DFT results

According to PBEsol, InAsS2 [P-6m2, no. 187] has a lowest zone-centre optic mode frequency (negative when imaginary) of -38.84 cm-1. According to PBEsol, Th3Pb2 intermetallic [P4/mbm, no. 127] has a N(E) within ~0.2 eV of E_F of 0.952 states/eV per atom, a polycrystalline shear modulus in the Voigt-Reuss-Hill approximation of 38.52 GPa, a modulus of elasticity (Hill average) of 99.60 GPa, a single-crystal elastic constant C11 of 131.2 GPa, a single-crystal elastic constant C12 of 58.92 GPa and a single-crystal elastic constant C13 of 58.77 GPa. According to optB88-vdW, 1T-TiSSe [P3m1] has a N(E) within ~0.2 eV of E_F of 0.196 states/eV per atom, an average v_F of 3.310 10⁵ m/s, a polycrystalline shear modulus in the Voigt-Reuss-Hill approximation of 24.97 GPa, a modulus of elasticity (Hill average) of 61.67 GPa, a single-crystal elastic constant C11 of 125.3 GPa and a single-crystal elastic constant C12 of 29.33 GPa. At the PBE level, the lead germanide PbGe7 [P3m1, no. 156] shows a lowest zone-centre optic mode frequency (negative when imaginary) of 30.67 cm-1. At the rev-vdW-DF2 level, the niobium tungsten telluride NbW3Te8 [P-6m2, no. 187] shows a density of 8.946 g/cc, an average nearest-neighbour interatomic distance of 2.754 Å, an a-axis lattice constant of 3.566 Å, a lattice parameter c of 28.07 Å and an average nearest-neighbor distance at the 3-coordinate Te site of 2.754 Å. According to r2SCAN, an atomically thin sheet of VPBr (strained +1% along both in-plane axes) (remark: doubtful) has a spin polarisation of the electronic states near the Fermi level of -44.42 %. At the PBE level, Cd2Mg2SeTe3 [R3m, no. 160] shows a lowest zone-centre optic mode frequency (negative when imaginary) of 26.01 cm-1. At the PBEsol level, zinc blende Sn0.5Ge0.5 (at a pressure of 1 GPa) shows a mean atomic volume of 28.0 Å^3/atom. At the HSEsol level, Y2ScIn3N6 [C2] shows a calculated energy band gap of 2.29 eV. At the rev-vdW-DF2 level, H2SeO4 [P212121] (-0.5% uniaxial strain along [010]) shows a strain energy per atom of 0.096 meV atom⁻¹ and a stress along the uniaxial loading direction (positive for tension) of -0.192 GPa. At the SevenNet-l3i5 (machine-learned potential) level, the ruthenium nickel silicide RuNi3Si8 [P4/mmm, no. 123] shows a compression modulus of 174 GPa. At the PBE level, an atomically thin sheet of BiSbTe3 (strained +4.5% along both in-plane axes) shows a lowest zone-centre optic mode frequency (negative when imaginary) of 40.71 cm-1. According to PW91, Y3AlO6 [Cm] has a calculated lowest direct bandgap of 4.076 eV. At the PBEsol level, the iron cobalt silicide FeCoSi4 [R-3m, no. 166] (+2.4% [1-100] uniaxial strain) shows a N(E) within ~0.2 eV of E_F of 0.594 states/eV per atom, a strain energy per atom of 2.817 meV atom⁻¹ and a stress along the uniaxial loading direction (positive for tension) of 3.349 GPa. At the PBE level, the gallium scandium aluminum oxide GaScAl2O6 [R3, no. 146] (+1.6% (11-20) biaxial strain) shows a strain energy per atom of 5.028 meV atom⁻¹ and a mean in-plane stress σ_∥ (positive = tensile) of 5.265 GPa. At the PBE level, ordered SnS1.75Se0.25 [R3m, no. 160] (+2% [0001] uniaxial strain) shows an a-axis lattice constant of 7.507 Å, a lattice parameter c of 18.59 Å, a density of 4.272 g/cc, an average nearest-neighbour interatomic distance of 2.619 Å, a minimum distance from S to its nearest neighbors of 2.605 Å and a longest center-to-vertex distance in the S coordination polyhedron of 2.622 Å. According to GLLB-SC, SnZnO2 [P4mm] (at 3 GPa) has a CBM effective mass of 0.48 m0. According to PET-MAD-S 1.6+D3(BJ) (machine-learned potential), the gold scandium chloride AuScCl4 [C2/m, no. 12] (at a pressure of 3 GPa) has a lowest zone-centre optic mode frequency (negative when imaginary) of -70.20 cm-1. According to rev-vdW-DF2, PbGe2C [P3m1, no. 156] (-1% (0001) biaxial strain) has an a-axis lattice constant of 3.210 Å, a lattice parameter c of 8.913 Å, a density of 7.609 g/cc, an average nearest-neighbour interatomic distance of 2.207 Å, a minimum distance from Pb to its nearest neighbors of 2.888 Å and a longest center-to-vertex distance in the Pb coordination polyhedron of 3.210 Å. At the PBEsol level, vacancy-ordered double perovskite cesium hexachloroplatinate (+1% [111] uniaxial strain) shows a CBM effective mass of 0.84 m0. At the rVV10 level, ordered WSe1.5Te0.5 [Cm, no. 8] shows a relative energy vs. the Imm2 ordering with 36% heteroatomic pairs of -1.636 meV atom⁻¹. At the revPBE level, Mg2PdAl intermetallic [F-43m, no. 216] shows a N(E) within ~0.2 eV of E_F of 0.257 states/eV per atom and an average v_F of 10.35 10⁵ m/s. At the LDA (VWN) level, B2 PdMn (-2% [001] uniaxial strain) shows a magnetization M of 0.00 μB/atom. At the PBEsol level, NiCuAl intermetallic [P3m1, no. 156] (+2.4% (10-10) biaxial strain) shows a mean atomic volume of 12.4 Å^3/atom. At the PBEsol level, HfGe3O8 [Cmmm] (-3.6% biaxial strain in the (001) plane, other dimensions held) shows a strain energy per atom of 45.38 meV atom⁻¹ and a mean in-plane stress σ_∥ (positive = tensile) of -21.15 GPa. According to PBE, the yttrium scandium indium nitride YScIn2N4 [Cm, no. 8] (+1% (100) biaxial strain) has a mean atomic volume of 13.3 Å^3/atom. According to SevenNet-0 (machine-learned potential), the magnesium hafnium oxide Mg3Hf2O7 [Cmc21, no. 36] has a mean atomic volume of 11.5 Å^3/atom. At the GLLB-SC level, low kalsilite (AlKSiO4) shows a calculated energy band gap of 8.65 eV. At the PBE level, the sodium lithium fluoride Na2LiF3 [P-3m1, no. 164] (+2% (0001) biaxial strain, out-of-plane dimension fixed) shows a lowest zone-centre optic mode frequency (negative when imaginary) of 49.79 cm-1. At the PBE+D3(BJ) level, Al2NP [P-6m2, no. 187] (remark: doubtful: the cell is unstable against strain in DFT) shows a single-crystal elastic constant C11 of 156.6 GPa, a single-crystal elastic constant C12 of 231.0 GPa, a single-crystal elastic constant C13 of 33.79 GPa, a single-crystal elastic constant C33 of 59.63 GPa and a single-crystal elastic constant C44 of 11.88 GPa. According to HSE06, ordered Zr0.8Hf0.2O2 [Immm, no. 71] (at a pressure of 12 GPa) has a calculated energy band gap of 5.15 eV. At the HSE06 level, the molybdenum tungsten oxide Mo2WO9 [P-3m1, no. 164] (at a pressure of 5 GPa) shows a calculated energy band gap of 1.10 eV.